First-principles data

At the PBEsol level, the band of the bend of OH bonded to two Al and Ru (the 2nd highest in wavenumber of 3 such; one mode per cell) at the reacting site after the step O-H* + RuCp2 → O-Ru(C5H5)* + CpH on surface-hydroxylated α-Al2O3(0001) with bridge-bonded OH at an areal density of 15.3 nm⁻² (slab model with a cell area of 1.4 nm²) (remark: not checked against measurements; the product may have lower forms; rough, from few k-points) shows an infrared band strength per cell, summed over the two in-plane axes of 93 km/mol.

At the PBEsol level, the band of the bend of OH bonded to two Hf (mixed with the skeletal bend at Mo bonded to five F and two O; symmetric Mo-F stretch of F bonded to Hf and Mo; the lower in wavenumber of 2 such; one mode per cell) at the reacting site before the step O-MoF5* + H2O → O-MoF4(OH)* + HF (earlier: MoF6 binds at O-H and loses F as HF) on hydroxylated m-HfO2(-111) (2.3 terminal OH and 2.3 μ-OH per nm²) (slab model with a cell area of 1.3 nm²) (remark: not checked against measurements; other bonds also changed, which the equation doesn't show; less sure, as it couples to atoms that were held) shows an integrated IR absorption intensity per cell, polarised along the surface normal of 2.0 km/mol.

According to rev-vdW-DF2, the band of the antisymmetric C-H stretch of CH3 bonded to three Mo (one mode per cell) at the reacting site after the step OMe* → O* + CH3* (earlier: OMe is adsorbed alone) on bare Mo(110) (1.1 nm² cell) (remark: not checked against measurements; the product may have lower forms) has an integrated IR absorption intensity per cell, polarised along the surface normal of 0.0 km/mol.

At the rev-vdW-DF2 level, the band of the Si-N stretch of NH2 bonded to Si (mixed with the Si-N stretch of NH2 bonded to Hf and Si; 2 modes per cell) at the reacting site before the step N-HfCl2(NH2)* + NH3 → N-HfCl(NH2)2* + HCl (earlier: HfCl4 binds at N-H and loses Cl as HCl, then NH3 replaces the grafted group's Cl with NH2, releasing HCl) on β-Si3N4(0001) with 6.0 NH2 and 6.0 NH per nm² (1.5 nm² cell) (remark: not checked against measurements; less sure, as it couples to atoms that were held) shows an integrated IR absorption intensity per cell, polarised along the surface normal of 54 km/mol.